[r2SCAN] Bi2In2SSeTe4 (Cm) (remark: doubtful: it includes the strain energy of another functional's geometry): formation energy referenced to the Cm phases of In4SSeTe4 and Bi4SSeTe4 = 11.86 meV/atom